Computed values

Pb15TiO17 (Pmm2) by r²SCAN+rVV10 -> √⟨u²⟩ per Cartesian component for Pb at 298 K 0.105 Å, √⟨u²⟩ per Cartesian component for Ti at 298 K 0.086 Å, √⟨u²⟩ per Cartesian component for O at 298 K 0.113 Å
YWN3 (Pm) by r²SCAN -> √⟨u²⟩ per Cartesian component for Y at 298 K 0.067 Å, √⟨u²⟩ per Cartesian component for W at 298 K 0.060 Å, √⟨u²⟩ per Cartesian component for N at 298 K 0.080 Å